Simulation summary

When Ru(hfac)2(CO)2 adsorbed on Ru(0001) (hfac: hexafluoroacetylacetonate) is calculated with detailed balance with unit sticking on rev-vdW-DF2 (remark: this method missed its lab check on binding energies), the log10(k_d/s⁻¹) for desorption at 200 °C is -15.2, the log10(k_d/s⁻¹) for desorption at 300 °C is -8.8 and the log10(k_d/s⁻¹) for desorption at 400 °C is -4.4.